| Formula | Case | Theory | Remark | Valence band top measured from that of the wurtzite phase, using anion alignment [eV] | ΔE<sub>c</sub> relative to wurtzite (anion-aligned) [eV] |
|---|---|---|---|---|---|
| rock salt Zn0.67Mg0.33O with Se on 4.17% of the anion sites | σ = 0, single SQS configuration, Zn<sub>32</sub>Mg<sub>16</sub>O<sub>46</sub>Se<sub>2</sub> | HSE06 on r²SCAN+rVV10 geometries | not checked against measurements | 0.31 | 0.51 |
| rock salt AlN with Ga on 12.5% of the cation sites and La on 12.5% of the cation sites | stress-free, one quasi-random Al36Ga6La6N48 cell | HSE06 on r²SCAN+rVV10 geometries | not checked against measurements | 0.17 | -0.35 |